* SnSi2GeO8 in P1, No. 1: GGA-PBEsol calculated largest gap near EF 3.186 eV, calculated ε(lowest unoccupied) − ε(highest occupied) 3.186 eV
* SnGe2N4 in Cc, No. 9: HSE calculated largest gap near EF 2.255 eV, calculated ε(lowest unoccupied) − ε(highest occupied) 2.255 eV
* GeBi2Te4, two-dimensional crystal: HSE06@PBE calculated largest gap near EF 0.826 eV, calculated ε(lowest unoccupied) − ε(highest occupied) 0.826 eV
* barium aluminum tantalate in Fm-3m, No. 225, Al-site Hf, 1 in 4: HSE06+D3(BJ) calculated largest gap near EF 4.658 eV, calculated ε(lowest unoccupied) − ε(highest occupied) 0.000 eV